DFT results

| Crystal | Case | Method | Remark | Result |
|---|---|---|---|---|
| NH$_{3}$* → NH$_{2}$* + H* on Mo(110) precovered with 3.6 PF$_{3}$/nm² | 1.12 nm² cell | harmonic transition-state theory on optB88-vdW//rev-vdW-DF2 | the same calculation in rev-vdW-DF2 missed its lab check on clean surfaces' barriers; any barrier to entering the layer is left out | log10 of the reactive uptake coefficient at 300 °C, excluding site blocking by the layer 0.0 |
| silicon (100) surface (2×1) whose dimers each carry one hydrogen atom and one NH$_{2}$ group, with all the groups on the same side of the row | reacted HCOOH (inserted into a surface Si-Si bond), coverage 0.85 per nm² | r2SCAN on r2SCAN+rVV10 geometries | other products may be lower | adsorbate-induced vacuum level shift relative to the adsorbate-free surface -0.05 eV |
| aqueous reaction Si(NH$_{2}$)$_{3}$-NH$_{2}$ + H$_{3}$PO$_{4}$ + H$_{3}$O⁺ (Si–N cleavage, silicon nitride cluster model) | 3 further explicit waters, etchant at 1 mol/L, its parts already together, associative path | ωB97M-V/SMD//B3LYP-D4 | this method missed its lab check; ωB97M-V's Si-N barriers are far below those from measured etch rates | gas-phase electronic contribution to ΔG‡ at 25 °C 67.4 kJ mol⁻¹; continuum solvation contribution to the Gibbs energy of activation at 25 °C 6.8 kJ mol⁻¹; zero-point energy contribution to the Gibbs free energy of activation at 25 °C -11.2 kJ mol⁻¹; thermal enthalpy correction to ΔG‡ (excluding ZPE) at 25 °C 2.3 kJ mol⁻¹; −TΔS‡ at 25 °C -6.4 kJ mol⁻¹ |
| amorphous oxide with a metal composition of In:Ga:Zn = 10:1:1 | O atom (bonded to 4 In; 3.95 Å from the defect) at an O vacancy holding one H (charge +1; as H on metal; the missing O was bonded to 1 In, 1 Ga and 1 Zn; nearest metals Ga at 1.8 Å, Zn at 2.0 Å, In at 2.2 Å, In at 3.3 Å and In at 3.7 Å) | r2SCAN | such values missed their lab check; a learned potential made the glass; the structure isn't a minimum in HSE06 | ¹⁷O quadrupole coupling C_Q (eQV_zz/h) -3.58 MHz; electric-field-gradient (EFG) asymmetry η 0.72 |
| aqueous reaction between SiF$_{3}$(SiH(SiH$_{3}$)$_{2}$) and H$_{2}$O yielding SiF$_{3}$(OH) plus SiH$_{2}$(SiH$_{3}$)$_{2}$ | undissociated molecules at 1 mol/L in pure water, no explicit solvent | r2SCAN-D4/SMD//B3LYP-D4 | checked against only a few measurements | reaction free energy at 25 °C -109.8 kJ mol⁻¹ |
| Se_N at an interfacial N dangling bond with three Ga back-bonds in Si$_{3}$N$_{4}$ on the polar faces of Al$_{0.25}$Ga$_{0.75}$N | 1.0 Å into the Al0.25Ga0.75N from interface 2, the N face, (000-1), of Al0.25Ga0.75N against Si3N4 | r2SCAN | one site in one model; not checked against measurements | passivation reaction energy (negative if exothermic) exchanging atoms with trigonal Se and N2 molecules (Fermi level at mid-gap of Al0.25Ga0.75N) -0.15 eV |
| splitting of H$_{2}$* into 2 H* on IrAl(110) terminated by both Al and Ir, with N(CH$_{3}$)$_{2}$ precoverage of 2.9 per nm² | 1.02 nm² cell | RPBE//rev-vdW-DF2 | not checked against measurements | reaction energy relative to isolated adsorbed species, without coadsorbate interactions -1.23 eV |
| a-Al$_{2}$O$_{3}$ on a-InGaZnO$_{4}$ | added Cl atom (bonded to 1 Al at 2.18 Å and 1 In at 2.58 Å with an angle of 108°; 2.1 Å into the amorphous Al2O3 from the interface) at an O vacancy with added Cl (charge +1; 2.1 Å into the amorphous Al2O3 from the interface) in a stack | PBEsol ΔSCF on HSE06 geometries | atoms' shifts narrowly missed their lab check; one small model of the interface; includes a wider rearrangement of the stack | core-level Cl 2p3/2 binding energy (on a scale that puts the mean O 1s line of the amorphous Al2O3 at 531 eV, calibrated to one measured line of each element) 199.68 eV |